Simulation summary

formula, symmetry, case, method, minimum optical phonon frequency ω_min at the Γ point (imaginary modes negative) [cm^-1]
L12 NbRu3, Pm-3m, "-2.4% biaxial strain in the (111) plane, other dimensions held", HSE06, 152.3